## PdAuBi4 in P21/c, No. 14, (010)-oriented surface, 10.2 Å thick layer
PET-OMat-S (machine-learned potential) results
surface energy: 0.3 J/m2